DFT results

Ga4NAsSb2 (R3m, rhombohedral) | LDA | formation energy 0.02 eV/atom
Na2KPS4 (I-42m, tetragonal) | PBEsol | formation energy -0.94 eV/atom